- ZrC in Fm-3m, Mg migration by the vacancy mechanism, on Zr's site, paired with a vacancy of Zr: DFT-r2SCAN Bader atomic charge of magnesium in the transition-state configuration 1.65 e, m_Mg at the TS 0 Bohr magnetons, defect relaxation volume in the saddle-point configuration 8.4 Å³, shortest Mg-C interatomic distance at the saddle point 2.04 Å
- IrO2 in P4_2/mnm, tetragonal, Mg diffusing interstitially: DFT-r2SCAN (remark: a structure wasn't relaxed in its final electronic state) Bader charge of Mg in the lowest-energy configuration 1.73 e, m_Mg, lowest-energy state 0 Bohr magnetons, ground-state relaxation volume 9.8 Å³, shortest Mg-O distance in the lowest-energy state 1.89 Å, shortest Mg-Ir distance in the lowest-energy state 2.42 Å